First-principles data

*HCOOH → *CHOH + *O on C2H5*-precovered Ru(0001), 4.9 C2H5* nm⁻², surface cell area 1.02 nm²; harmonic transition-state theory on r2SCAN+rVV10//rev-vdW-DF2 (remark: the same calculation in rev-vdW-DF2 missed its lab check on clean surfaces' barriers; the layer has a lower arrangement that the search missed; the barrier may be too high, as the path starts above the reactants' lowest state; the search may have missed a lower arrangement of the layer); base-10 logarithm of the forward reaction rate constant in s⁻¹ at 200 °C -0.4; base-10 logarithm of the forward reaction rate constant in s⁻¹ at 300 °C 1.8; base-10 logarithm of the forward reaction rate constant in s⁻¹ at 400 °C 3.3; log10 of the unblocked reaction probability per gas-surface encounter at 300 °C (no blocking by the layer) -7.4
the reaction MoCp2Cl2* → Mo(cyclo[CCHCHCHCH])CpCl2* + H* on Mo(110) precovered with 11.4 H per nm², 1.75 nm² cell; harmonic transition-state theory on RPBE//rev-vdW-DF2 (remark: an adsorbed state may be short-lived; may be too fast, as any rise to the separated fragments isn't counted); base-10 logarithm of the forward reaction rate constant in s⁻¹ at 200 °C -0.4; base-10 logarithm of the forward reaction rate constant in s⁻¹ at 300 °C 2.0; base-10 logarithm of the forward reaction rate constant in s⁻¹ at 400 °C 3.6
SiClI2* → SiClI* + I* on Co/Si-terminated CoSi2(110); harmonic transition-state theory on optB88-vdW//rev-vdW-DF2 (remark: the same calculation in rev-vdW-DF2 missed its lab check on barriers; the saddle has no imaginary mode on a rigid slab); base-10 logarithm of the forward reaction rate constant in s⁻¹ at 200 °C 11.2; base-10 logarithm of the forward reaction rate constant in s⁻¹ at 300 °C 11.4; base-10 logarithm of the forward reaction rate constant in s⁻¹ at 400 °C 11.6; log10 of the reverse rate constant in s⁻¹ at 300 °C, per site at unit coverages 9.6
reaction HCOOH* → HCO* + OH* on Ir(111) precovered with 1.9 (MeCp) per nm², surface cell area 1.61 nm²; harmonic transition-state theory on RPBE//rev-vdW-DF2 (remark: the reactant is unbound in this method, so this means little); base-10 logarithm of the forward reaction rate constant in s⁻¹ at 200 °C 5.7; base-10 logarithm of the forward reaction rate constant in s⁻¹ at 300 °C 6.8; base-10 logarithm of the forward reaction rate constant in s⁻¹ at 400 °C 7.5
surface reaction SiCl3F_ads → SiCl3_ads + F_ads on NiSi(010) terminated by both Ni and Si atoms (axis convention b < a < c); harmonic transition-state theory on RPBE//rev-vdW-DF2 (remark: only an estimate, as no saddle converged; the reactant is unbound in this method, so this means little); base-10 logarithm of the forward reaction rate constant in s⁻¹ at 200 °C 4.4; base-10 logarithm of the forward reaction rate constant in s⁻¹ at 300 °C 5.7; base-10 logarithm of the forward reaction rate constant in s⁻¹ at 400 °C 6.7
reaction CH4* → CH3* + H* on Si-terminated C54-TiSi2(111) precovered with 10.3 CH3 per nm², surface cell area 1.36 nm²; harmonic transition-state theory on rev-vdW-DF2 (remark: this method missed its lab check on clean surfaces' barriers; the surface itself rearranges; the layer rearranges into a lower form than its reference; the layer has a lower arrangement that the search missed; the barrier may be too high, as the path starts above the reactants' lowest state; counts from the reactant's rearranged layer; the top may be too high, as its layer is in a higher form than the reactant's; may include a further rebuilding of the surface); base-10 logarithm of the forward reaction rate constant in s⁻¹ at 200 °C -23.7; base-10 logarithm of the forward reaction rate constant in s⁻¹ at 300 °C -17.9; base-10 logarithm of the forward reaction rate constant in s⁻¹ at 400 °C -13.9
the reaction Zr(CH3O)(CH3)* → Zr(CH3O)* + CH3* on Al-terminated D023-ZrAl3(110); harmonic transition-state theory on RPBE//rev-vdW-DF2 (remark: the saddle has no imaginary mode on a rigid slab); base-10 logarithm of the forward reaction rate constant in s⁻¹ at 200 °C 6.1; base-10 logarithm of the forward reaction rate constant in s⁻¹ at 300 °C 7.3; base-10 logarithm of the forward reaction rate constant in s⁻¹ at 400 °C 8.2; log10 of the reverse rate constant in s⁻¹ at 300 °C, per site at unit coverages 6.8
the reaction Al(CH3)2Cl* → Al(CH3)2* + Cl* on Al-terminated Al3Ti(110) precovered with 17.1 Al per nm², 1.4 nm² cell; harmonic transition-state theory on RPBE//rev-vdW-DF2 (remark: may be too fast, as any rise to the separated fragments isn't counted); base-10 logarithm of the forward reaction rate constant in s⁻¹ at 200 °C 10.2; base-10 logarithm of the forward reaction rate constant in s⁻¹ at 300 °C 10.7; base-10 logarithm of the forward reaction rate constant in s⁻¹ at 400 °C 11.1; log10 of the reaction probability per gas-surface collision at 300 °C -5.0
the reaction CH3CNCH(CH2)CH2* → CH2CH(CH2)N* + CH3C* on Al-terminated NiAl(100); harmonic transition-state theory on rev-vdW-DF2 (remark: this method missed its lab check on barriers); base-10 logarithm of the forward reaction rate constant in s⁻¹ at 200 °C 6.8; base-10 logarithm of the forward reaction rate constant in s⁻¹ at 300 °C 7.8; base-10 logarithm of the forward reaction rate constant in s⁻¹ at 400 °C 8.5; log10 of the reverse rate constant in s⁻¹ at 300 °C, per site at unit coverages 0.7
reaction Ru(dmbd)(CO)3* → Ru(CO)3* + dmbd* on Al-terminated RuAl(100) precovered with 14.9 Al per nm², 1.61 nm² cell, dmbd: 2,3-dimethylbutadiene; harmonic transition-state theory on r2SCAN+rVV10//rev-vdW-DF2 (remark: the same calculation in rev-vdW-DF2 missed its lab check on clean surfaces' barriers; the surface itself rearranges; an adsorbed state may be short-lived; the barrier may be far too high, as the path may not begin at the reactant's lowest pose; the layer is metastable; only an estimate, as no saddle converged; may be too fast, as any rise to the separated fragments isn't counted; further bonds break past the saddle); base-10 logarithm of the forward reaction rate constant in s⁻¹ at 200 °C -3.1; base-10 logarithm of the forward reaction rate constant in s⁻¹ at 300 °C -0.1; base-10 logarithm of the forward reaction rate constant in s⁻¹ at 400 °C 2.1
the reaction CH2* → CH* + H* on Al/Cu-terminated η2-CuAl(001) (axes b < c < a); harmonic transition-state theory on optB88-vdW//rev-vdW-DF2 (remark: the same calculation in rev-vdW-DF2 missed its lab check on barriers); base-10 logarithm of the forward reaction rate constant in s⁻¹ at 200 °C -3.6; base-10 logarithm of the forward reaction rate constant in s⁻¹ at 300 °C -0.7; base-10 logarithm of the forward reaction rate constant in s⁻¹ at 400 °C 1.4; log10 of the reverse rate constant in s⁻¹ at 300 °C, per site at unit coverages 2.7
CH3OH* → CH3* + OH* on CH2CHCH2-precovered Rh(211) (2.8 CH2CHCH2/nm²), surface cell area 1.07 nm²; harmonic transition-state theory on rev-vdW-DF2 (remark: this method missed its lab check on clean surfaces' barriers); base-10 logarithm of the forward reaction rate constant in s⁻¹ at 200 °C -4.4; base-10 logarithm of the forward reaction rate constant in s⁻¹ at 300 °C -1.4; base-10 logarithm of the forward reaction rate constant in s⁻¹ at 400 °C 0.8; log10 of the reverse rate constant in s⁻¹ at 300 °C, per site at unit coverages -5.1; log10 of the unblocked reaction probability per gas-surface encounter at 300 °C (no blocking by the layer) -12.8
decomposition of adsorbed CH3OH to adsorbed CH3O and adsorbed H on silicon-terminated HfSi(210) (indexed with b < c < a); harmonic transition-state theory on rev-vdW-DF2 (remark: this method missed its lab check on barriers); base-10 logarithm of the forward reaction rate constant in s⁻¹ at 200 °C 8.9; base-10 logarithm of the forward reaction rate constant in s⁻¹ at 300 °C 9.6; base-10 logarithm of the forward reaction rate constant in s⁻¹ at 400 °C 10.1; log10 of the reverse rate constant in s⁻¹ at 300 °C, per site at unit coverages 2.7; log10 of the reaction probability per gas-surface collision at 300 °C 0.0
decomposition of adsorbed SiHCl3 to adsorbed SiCl3 and adsorbed H on silicon-terminated TaSi2(10-12) with 11.8 preadsorbed silicon atoms per square nanometer, surface cell area 1.53 nm²; harmonic transition-state theory on RPBE//rev-vdW-DF2 (remark: may be too fast, as any rise to the separated fragments isn't counted; the reactant is unbound in this method, so this means little); base-10 logarithm of the forward reaction rate constant in s⁻¹ at 200 °C 6.6; base-10 logarithm of the forward reaction rate constant in s⁻¹ at 300 °C 7.5; base-10 logarithm of the forward reaction rate constant in s⁻¹ at 400 °C 8.1
the reaction AlH2(Cp)* → AlH2* + (Cp)* on Al/Cu-terminated θ-CuAl2(101); harmonic transition-state theory on r2SCAN+rVV10//rev-vdW-DF2 (remark: the same calculation in rev-vdW-DF2 missed its lab check on barriers; no saddle was found on the path); base-10 logarithm of the forward reaction rate constant in s⁻¹ at 200 °C 8.0; base-10 logarithm of the forward reaction rate constant in s⁻¹ at 300 °C 9.0; base-10 logarithm of the forward reaction rate constant in s⁻¹ at 400 °C 9.7; log10 of the reverse rate constant in s⁻¹ at 300 °C, per site at unit coverages 9.1; log10 of the reaction probability per gas-surface collision at 300 °C 0.0
reaction Al(N(CH3)2)2(EtCp)* → Al(N(CH3)2)(EtCp)* + N(CH3)2* on Al-terminated Ni2Al3(10-11); harmonic transition-state theory on RPBE//rev-vdW-DF2 (remark: an adsorbate's ring lies on the surface, and has nearly left its metal; the barrier may be far too high, as the path may not begin at the reactant's lowest pose); base-10 logarithm of the forward reaction rate constant in s⁻¹ at 200 °C 5.5; base-10 logarithm of the forward reaction rate constant in s⁻¹ at 300 °C 7.0; base-10 logarithm of the forward reaction rate constant in s⁻¹ at 400 °C 8.0